{"compound": "In2AlBSb4", "space_group": "Pmm2", "system": "Ga_B, 1/4 substitution", "method": "r²SCAN+D3(BJ)", "ΔE_sub [eV]": -2.19}
{"compound": "antifluorite lithium sulfide", "system": "(110) face, film 16.1 angstroms in thickness", "method": "PBEsol+D3(BJ)", "calculated energy band gap [eV]": 3.33}
{"compound": "Au3TaSe2S2", "space_group": "Cmm2", "method": "r2SCAN meta-GGA", "transverse elastic wave velocity in the polycrystal [km/s]": 1.516, "Debye temperature Θ_D from the average sound velocity [K]": 167.8}
{"compound": "Cu2Sb-type MnAlGe", "space_group": "P4/nmm", "system": "Zn substituting for Ge, 1 in 8", "method": "HISS", "remark": "doubtful: the cell isn't fully relaxed", "density of electronic states g(E) within roughly 0.4 eV on either side of the Fermi level [states/eV per atom]": 0.266, "spin polarisation of the electronic states near the Fermi level [%]": -16.15, "total spin magnetic moment of the cell [μB]": 30.71, "maximum spin magnetic moment on a single atom [μB]": 4.139}
{"compound": "ScPd5Te", "space_group": "P4/mmm", "system": "Br_Te, 1/4 substitution", "method": "HSE06 hybrid DFT", "density of electronic states g(E) within roughly 0.4 eV on either side of the Fermi level [states/eV per atom]": 0.289}
{"compound": "Ni3Te2Se4", "space_group": "C2/m", "method": "HSE06 hybrid DFT", "remark": "doubtful: it includes the strain energy of another functional's geometry", "formation energy per atom [eV per atom]": -0.24}
{"compound": "GaBiO4", "space_group": "Cmmm", "method": "DFT (PBEsol)", "Hill-averaged shear modulus G_H [GPa]": 72.67, "aggregate Young's modulus Y (VRH) [GPa]": 190.5, "VRH Poisson's ratio": 0.311, "polycrystalline P-wave velocity [km/s]": 5.759, "transverse elastic wave velocity in the polycrystal [km/s]": 3.016, "Debye temperature Θ_D from the average sound velocity [K]": 440.3}
{"compound": "MoRu3Al2", "space_group": "P4/mmm", "system": "(110) face, film 6.3 angstroms in thickness", "method": "HSE06 hybrid DFT", "remark": "doubtful: it includes the strain energy of another functional's geometry", "surface formation energy [J m⁻²]": 2.68}
{"compound": "ordered Cd0.2Hg0.8Se0.2Te0.8", "space_group": "Imm2", "system": "(010) face, film 6.8 angstroms in thickness", "method": "HSE06 hybrid DFT", "conduction band minimum below the vacuum level [eV]": 4.15}
{"compound": "Ti3Ni2Pt2Bi4", "space_group": "C2", "method": "HSE06 hybrid DFT", "mixing energy relative to Ti3Pt4Bi4 and Ti3Ni4Bi4 in the I-42m structure [meV per atom]": 10.19}
{"compound": "CaMgF4", "space_group": "I4_1md", "method": "GAM", "B_0 [GPa]": 74}
{"compound": "Ca2MgZn4Al3", "space_group": "C222", "system": "Ni_Al (5-fold site), 1/9 substitution", "method": "PET-OMat-S (machine-learned potential)", "ΔE_sub [eV]": 0.29}
{"compound": "Ag3SbSe3Te", "space_group": "R3m", "method": "MACE-MPA-0 (machine-learned potential)", "volume [Å³ per atom]": 34.0}
{"compound": "ZrTa2Pt2Se10", "space_group": "P3m1", "system": "Sb substituting for Pt (site 2 of 2), 1 in 6", "method": "DFT-LDA", "density of electronic states g(E) within roughly 0.4 eV on either side of the Fermi level [states/eV per atom]": 0.366}
{"compound": "BaSr2RhO5", "space_group": "Immm", "system": "(100) surface, 5.7 Å film", "method": "r2SCAN meta-GGA", "surface formation energy [J m⁻²]": 1.21}
{"compound": "TiW2Mo4Al", "space_group": "R-3m", "system": "W_Ti[0], periodic cell with 32 atoms", "method": "DFT (PBEsol)", "density of electronic states g(E) within roughly 0.4 eV on either side of the Fermi level [states/eV per atom]": 0.755}